Simulation summary

At the LAK on r²SCAN geometries level, an O atom (bonded to 1 In, 1 Ga and 1 Zn; 2.65 Å from the defect) at an O vacancy holding two H (charge +2; as one H on metal and a hydroxyl; the missing O was bonded to 2 In and 1 Zn; nearest metals In at 1.9 Å, Zn at 2.3 Å, In at 2.6 Å, Ga at 2.9 Å and Ga at 3.3 Å) in amorphous InGaZnO_x (In/Ga/Zn molar ratio 3/2/1) (remark: such values missed their lab check; a learned potential made the glass) shows a quadrupole coupling C_Q of ¹⁷O of 3.51 MHz.
At the LAK on r²SCAN geometries level, an O atom (bonded to 4 In at 2.11 to 2.32 Å) in amorphous InGaZnO_x (In/Ga/Zn molar ratio 2/1/1) (defect-free, quenched sample 4) (remark: such values missed their lab check; a learned potential made the glass) shows a quadrupole coupling C_Q of ¹⁷O of 3.74 MHz.
According to HSE06 on r²SCAN geometries, an O atom (bonded to 1 In, 1 Ga and 1 Zn; 3.99 Å from the defect) at an O vacancy (charge 0; the missing O was bonded to 2 Ga and 1 Zn; nearest metals In at 2.1 Å, Zn at 2.1 Å, Ga at 2.2 Å, Ga at 2.9 Å and In at 3.2 Å) in amorphous InGaZnO4 (remark: such values missed their lab check; a learned potential made the glass) has a quadrupole coupling C_Q of ¹⁷O of 4.94 MHz.
At the DFT-r2SCAN level, an O atom (bonded to 1 In, 1 Ga and 1 Zn at 1.79 to 2.06 Å) in amorphous InGaZnO_x (In/Ga/Zn molar ratio 4/1/1) (defect-free, quenched sample 1) (remark: such values missed their lab check; a learned potential made the glass) shows a quadrupole coupling C_Q of ¹⁷O of 3.86 MHz and a field-gradient asymmetry η of 0.66.
According to DFT-r2SCAN, an O atom (bonded to 4 In and 1 Ga at 1.93 to 2.56 Å) in amorphous In-Ga oxide (In:Ga = 2:1) (defect-free, quenched sample 2) (remark: such values missed their lab check; a learned potential made the glass; the sign means little, as η is near 1) has a quadrupole coupling C_Q of ¹⁷O of -0.71 MHz and a field-gradient asymmetry η of 0.94.
At the HSE06 on r²SCAN geometries level, an O atom (bonded to 1 In and 3 Zn; 3.00 Å from the defect) at an O vacancy holding one H (charge +1; as H on metal; the missing O was bonded to 3 In; nearest metals In at 2.1 Å, In at 2.2 Å, In at 2.9 Å, In at 3.5 Å and Zn at 3.6 Å) in amorphous indium zinc oxide with an atomic In:Zn ratio of 1:5 (remark: such values missed their lab check; a learned potential made the glass) shows a quadrupole coupling C_Q of ¹⁷O of 1.72 MHz.
At the HSE06 on r²SCAN geometries level, an O atom (bonded to 2 In and 2 Ga; 3.13 Å from the defect) at interstitial H (charge -1; as H on metal; nearest metals In at 1.8 Å, In at 2.1 Å, Ga at 3.3 Å, Zn at 3.4 Å and In at 3.6 Å) in amorphous In-Ga-Zn oxide (In:Ga:Zn = 2:2:1) (remark: such values missed their lab check; a learned potential made the glass; usually not the lowest form at this charge) shows a quadrupole coupling C_Q of ¹⁷O of -3.20 MHz.
According to LAK on r²SCAN geometries, an O atom (bonded to 3 Ga; 2.80 Å from the defect) at an O vacancy (charge 0; the missing O was bonded to 3 Ga; nearest metals Ga at 1.5 Å, Ga at 1.7 Å, Ga at 2.2 Å, Ga at 3.3 Å and Ga at 3.5 Å) in amorphous Ga2O3 (a-Ga2O3) (remark: such values missed their lab check; a learned potential made the glass) has a quadrupole coupling C_Q of ¹⁷O of 5.41 MHz.
At the HSE06 on r²SCAN geometries level, an O atom (bonded to 3 In and 1 Zn; 2.70 Å from the defect) at interstitial H (charge -1; as a hydroxyl; nearest metals In at 2.6 Å, Zn at 2.6 Å, In at 2.7 Å, In at 2.8 Å and Zn at 2.9 Å) in amorphous InGaZnO_x (In/Ga/Zn molar ratio 10/1/1) (remark: such values missed their lab check; a learned potential made the glass; it may ionize in a larger cell; metals trap two of the electrons, and in HSE06 such forms are almost never as stable as charge +1) shows a quadrupole coupling C_Q of ¹⁷O of -2.10 MHz.
At the LAK on r²SCAN geometries level, an O atom (bonded to 1 In and 2 Ga; 2.74 Å from the defect) (the lower in coupling of 2 such) at an O vacancy (charge 0; the missing O was bonded to 1 In and 2 Ga; nearest metals Ga at 1.5 Å, Ga at 1.6 Å, In at 2.3 Å, In at 3.5 Å and Ga at 3.6 Å) in amorphous indium gallium oxide with an atomic In:Ga ratio of 1:1 (remark: such values missed their lab check; a learned potential made the glass; includes a lasting rearrangement of the glass) shows a quadrupole coupling C_Q of ¹⁷O of 3.82 MHz.
According to r²SCAN with semicore states, an O atom (bonded to 1 Ga and 3 Zn at 1.81 to 2.23 Å) in amorphous InGaZnO_x (In/Ga/Zn molar ratio 1/1/4) (defect-free, quenched sample 1) (remark: such values missed their lab check; a learned potential made the glass) has a quadrupole coupling C_Q of ¹⁷O of -2.28 MHz.
According to LAK on r²SCAN geometries, an O atom (bonded to 4 In at 2.15 to 2.35 Å) in amorphous InGaZnO_x (In/Ga/Zn molar ratio 5/1/3) (defect-free, quenched sample 1) (remark: such values missed their lab check; a learned potential made the glass) has a quadrupole coupling C_Q of ¹⁷O of 2.10 MHz.
At the HSE06 on r²SCAN geometries level, an O atom (bonded to 1 In and 2 Ga; 2.89 Å from the defect) at interstitial H (charge -1; as H on metal; nearest metals Ga at 1.6 Å, Ga at 2.2 Å, Ga at 3.2 Å, Ga at 3.3 Å and In at 3.4 Å) in amorphous InGaZnO_x (In/Ga/Zn molar ratio 1/4/1) (remark: such values missed their lab check; a learned potential made the glass; usually not the lowest form at this charge; includes a lasting rearrangement of the glass) shows a quadrupole coupling C_Q of ¹⁷O of 5.22 MHz.
At the DFT-r2SCAN level, an O atom (bonded to 1 In and 3 Zn; 2.80 Å from the defect) at an O vacancy holding two H (charge 0; as two H on metals; the missing O was bonded to 1 In and 3 Zn; nearest metals Zn at 1.9 Å, Zn at 1.9 Å, In at 2.1 Å, Zn at 2.2 Å and In at 3.6 Å) in amorphous InGaZnO_x (In/Ga/Zn molar ratio 5/1/6) (remark: such values missed their lab check; a learned potential made the glass) shows a quadrupole coupling C_Q of ¹⁷O of 2.26 MHz and a field-gradient asymmetry η of 0.60.
According to HSE06 on r²SCAN geometries, an O atom (bonded to 4 Ga; 3.03 Å from the defect) at interstitial H (charge +1; as a hydroxyl; nearest metals Ga at 2.3 Å, Ga at 2.6 Å, Ga at 2.6 Å, Ga at 2.7 Å and Ga at 2.9 Å) in amorphous indium gallium oxide with an atomic In:Ga ratio of 1:5 (remark: such values missed their lab check; a learned potential made the glass) has a quadrupole coupling C_Q of ¹⁷O of -1.66 MHz.
According to LAK on r²SCAN geometries, an O atom (bonded to 4 Zn; 3.02 Å from the defect) at an O vacancy holding one H (charge -1; as H on metal; the missing O was bonded to 1 In and 3 Zn; nearest metals In at 1.4 Å, Zn at 1.8 Å, Zn at 2.1 Å, Zn at 2.7 Å and Zn at 3.3 Å) in amorphous In-Zn oxide (In:Zn = 1:3) (remark: such values missed their lab check; a learned potential made the glass; it may ionize in a larger cell; metals trap two of the electrons, and in HSE06 such forms are almost never as stable as charge +1) has a quadrupole coupling C_Q of ¹⁷O of -2.28 MHz.
At the HSE06 on r²SCAN geometries level, an O atom (bonded to 4 In; 3.26 Å from the defect) at interstitial H (charge +1; as a hydroxyl; nearest metals In at 2.6 Å, In at 2.6 Å, In at 3.0 Å, Ga at 3.2 Å and In at 3.8 Å) in amorphous In-Ga-Zn oxide (In:Ga:Zn = 3:1:1) (remark: such values missed their lab check; a learned potential made the glass) shows a quadrupole coupling C_Q of ¹⁷O of -1.49 MHz.
According to HSE06 on r²SCAN geometries, an O atom (bonded to 2 In and 2 Zn; 2.47 Å from the defect) at an O vacancy holding two H (charge 0; as two H on metals; the missing O was bonded to 3 In and 1 Ga; nearest metals Ga at 1.9 Å, In at 2.3 Å, In at 2.6 Å, In at 2.6 Å and Ga at 3.3 Å) in amorphous InGaZnO_x (In/Ga/Zn molar ratio 2/1/2) (remark: such values missed their lab check; a learned potential made the glass; the sign means little, as η is near 1) has a quadrupole coupling C_Q of ¹⁷O of 2.18 MHz.
At the HSE06 on r²SCAN geometries level, an O atom (bonded to 2 Ga and 1 Zn; 2.80 Å from the defect) at interstitial H (charge +1; as a hydroxyl; nearest metals Ga at 2.5 Å, Ga at 2.5 Å, Zn at 2.6 Å, Zn at 2.9 Å and Ga at 3.1 Å) in amorphous gallium zinc oxide with an atomic Ga:Zn ratio of 5:1 (remark: such values missed their lab check; a learned potential made the glass) shows a quadrupole coupling C_Q of ¹⁷O of 5.53 MHz.
At the DFT-r2SCAN level, an O atom (bonded to 1 Ga and 2 Zn; 3.88 Å from the defect) at an O vacancy holding one H (charge +1; as H on metal; the missing O was bonded to 2 In and 2 Zn; nearest metals Zn at 1.9 Å, In at 2.1 Å, In at 2.5 Å, Zn at 3.0 Å and Ga at 3.4 Å) in amorphous InGaZnO_x (In/Ga/Zn molar ratio 1/1/2) (remark: such values missed their lab check; a learned potential made the glass) shows a quadrupole coupling C_Q of ¹⁷O of 4.69 MHz and a field-gradient asymmetry η of 0.75.
According to DFT-r2SCAN, an O atom (bonded to 3 Zn; 2.95 Å from the defect) at interstitial H (charge -1; as a hydroxyl; nearest metals Zn at 2.4 Å, Ga at 2.4 Å, Zn at 2.4 Å, Zn at 2.7 Å and Zn at 2.7 Å) in amorphous gallium zinc oxide with an atomic Ga:Zn ratio of 1:2 (remark: such values missed their lab check; a learned potential made the glass; metals trap two of the electrons, and in HSE06 such forms are almost never as stable as charge +1) has a quadrupole coupling C_Q of ¹⁷O of 5.11 MHz and a field-gradient asymmetry η of 0.18.
At the DFT-r2SCAN level, an O atom (bonded to 3 In and 1 Ga; 3.66 Å from the defect) at an O vacancy holding two H (charge +2; as one H on metal and a hydroxyl; the missing O was bonded to 1 In, 1 Ga and 2 Zn; nearest metals Zn at 1.7 Å, Ga at 2.0 Å, Zn at 2.1 Å, In at 3.0 Å and Ga at 3.4 Å) in amorphous InGaZnO_x (In/Ga/Zn molar ratio 3/1/2) (remark: such values missed their lab check; a learned potential made the glass; includes a lasting rearrangement of the glass) shows a quadrupole coupling C_Q of ¹⁷O of -2.55 MHz and a field-gradient asymmetry η of 0.76.
At the LAK on r²SCAN geometries level, an O atom (bonded to 2 Ga and 2 Zn; 3.50 Å from the defect) at an O vacancy (charge +2; the missing O was bonded to 1 In, 1 Ga and 2 Zn; nearest metals Zn at 1.8 Å, In at 2.1 Å, Zn at 2.5 Å, Ga at 2.7 Å and Zn at 3.1 Å) in amorphous In-Ga-Zn oxide (In:Ga:Zn = 2:1:3) (remark: such values missed their lab check; a learned potential made the glass; includes a lasting rearrangement of the glass) shows a quadrupole coupling C_Q of ¹⁷O of 2.90 MHz.
According to HSE06 on r²SCAN geometries, an O atom (bonded to 4 In; 3.44 Å from the defect) at interstitial H (charge -1; as a hydroxyl; nearest metals In at 2.4 Å, In at 2.5 Å, In at 2.6 Å, In at 2.8 Å and In at 3.1 Å) in amorphous In2O3 (a-In2O3) (remark: such values missed their lab check; a learned potential made the glass; the structure isn't a minimum in HSE06; metals trap two of the electrons, and in HSE06 such forms are almost never as stable as charge +1; includes a lasting rearrangement of the glass) has a quadrupole coupling C_Q of ¹⁷O of 3.02 MHz.
According to LAK on r²SCAN geometries, an O atom (bonded to 1 In and 2 Ga; 3.78 Å from the defect) at interstitial H (charge -1; as H on metal; nearest metals Zn at 1.6 Å, Ga at 2.6 Å, Ga at 2.7 Å, Ga at 3.1 Å and Ga at 3.1 Å) in amorphous InGaZnO_x (In/Ga/Zn molar ratio 2/3/1) (remark: such values missed their lab check; a learned potential made the glass; usually not the lowest form at this charge) has a quadrupole coupling C_Q of ¹⁷O of 5.43 MHz.
At the HSE06 on r²SCAN geometries level, an O atom (bonded to 1 In, 1 Ga and 1 Zn at 1.83 to 2.16 Å) in amorphous InGaZnO_x (In/Ga/Zn molar ratio 4/2/3) (defect-free, quenched sample 3) (remark: such values missed their lab check; a learned potential made the glass) shows a quadrupole coupling C_Q of ¹⁷O of 3.01 MHz.
At the DFT-r2SCAN level, an O atom (bonded to 2 Ga and 1 Zn; 2.88 Å from the defect) at an O vacancy (charge 0; the missing O was bonded to 2 Ga and 1 Zn; nearest metals Zn at 1.6 Å, Ga at 1.6 Å, Ga at 1.6 Å, Ga at 3.1 Å and Ga at 3.3 Å) in amorphous InGaZnO_x (In/Ga/Zn molar ratio 1/2/1) (remark: such values missed their lab check; a learned potential made the glass) shows a quadrupole coupling C_Q of ¹⁷O of 5.27 MHz and a field-gradient asymmetry η of 0.42.
According to DFT-r2SCAN, an O atom (bonded to 4 In; 3.53 Å from the defect) at interstitial H (charge -1; as a hydroxyl; nearest metals Ga at 2.5 Å, Ga at 2.5 Å, In at 2.5 Å, In at 2.6 Å and In at 2.7 Å) in amorphous indium gallium oxide with an atomic In:Ga ratio of 3:1 (remark: such values missed their lab check; a learned potential made the glass; metals trap two of the electrons, and in HSE06 such forms are almost never as stable as charge +1) has a quadrupole coupling C_Q of ¹⁷O of 3.17 MHz and a field-gradient asymmetry η of 0.66.
According to DFT-r2SCAN, an O atom (bonded to 2 Ga and 1 Zn; 2.86 Å from the defect) at interstitial H (charge +1; as a hydroxyl; nearest metals Ga at 2.5 Å, In at 2.6 Å, Zn at 2.7 Å, Ga at 2.9 Å and Ga at 3.3 Å) in amorphous InGaZnO_x (In/Ga/Zn molar ratio 1/3/2) (remark: such values missed their lab check; a learned potential made the glass) has a quadrupole coupling C_Q of ¹⁷O of 5.98 MHz and a field-gradient asymmetry η of 0.30.